First-principles data

At the WC level, ZrAgGa in Amm2 (remark: doubtful: it includes the strain energy of another functional's geometry) shows an E_form of -0.39 eV atom⁻¹.
At the BEEF-vdW level, Au₃Ag₃Al₂ in P6̄2m (remark: doubtful: it includes the strain energy of another functional's geometry) shows an E_form of -0.17 eV atom⁻¹.
According to DFT (PBEsol), PtZnIn in F4̄3m has an E_form of -0.37 eV atom⁻¹.
According to rev-vdW-DF2, La3LuAg4O4 in I4mm (remark: doubtful: it includes the strain energy of another functional's geometry) has an E_form of -2.10 eV atom⁻¹.